First-principles data

compound  symmetry  case  functional  calculated VBM–CBM gap [eV]  measured
rhombohedral Sn3PtS8  R-3m  -  HSE06@PBE  1.79  -
RuRh2  P-3m1  -  DFT (PBE)  0.00  -
trigonal KTlCl2(10-10)  P-3m1  11.2 Å slab  HSE06@PBE  4.59  -
zinc-blende CdSe  -  -  r²SCANh  1.60  band gap = 1.7 eV (sphalerite, 300 K, direct)
orthorhombic ordered Sn0.5Si0.5O2  Cmmm  -  r2SCAN meta-GGA  2.90  -
rock-salt ScSb(001)  Fm-3m  5.9 Å slab  DFT (PBEsol)  0.00  -
M'-LuTaO4  P2/c  -  HSE06@PBE  6.01  -
cubic CdF2(111)  -  15.8 Å slab  r2SCAN meta-GGA  3.91  bulk CdF2 (cubic fluorite, Fm-3m): band gap = 8.0 eV
tetragonal ordered Ba0.5Sr0.5ZrO3  P4/mmm  -  HSE06@PBE  5.15  -
SnSi2  P3m1  (11-20) surface, 8.2 Å film, hydrogen-capped  r²SCAN+D3(BJ)  1.41  -
InB2N3  P63/mcm  -  DFT-LDA  2.25  -
Zn3SSe2  Cmc21  (100) surface, 5.9 Å film  PBE+D3(BJ)  2.58  -
Ba2AgSb  Fm-3m  (110) surface, 14.8 Å film  HSE06@PBE  0.59  -
TiO2(B)  -  -  DFT (PBE)  2.77  band gap = 3.0 eV (TiO2 (B), n-type)
trigonal InGa5N6(10-10)  P31m  4.9 Å slab  HSE06@PBE  2.34  -
alpha-MoSi2  I4/mmm  (110) surface, 9.0 Å film  DFT (PBE)  0.00  -